The initial uptake of WF6 with no inhibitor on uncovered W(110) vs. NH2/NH-terminated amorphous Si3N4 (4.3 and 4.3 per nm² respectively) (precursor pressure of 10 Pa) was studied in transition-state theory on r²SCAN+rVV10 (no better than guessing on published processes) (remark: this method missed its lab check on sticking probabilities; first steps on ideal surfaces, not a film's selectivity; one patch of a glass that a learned potential made; the slab has a lower form; this approach missed its lab check on selectivity), where its orders of magnitude by which uptake on W(110) is faster than on Si3N4 at 250 °C equals 0.2, its orders of magnitude by which uptake on W(110) is faster than on Si3N4 at 400 °C equals 0.5 and its orders of magnitude by which uptake on W(110) is faster than on Si3N4 at 550 °C equals 0.8.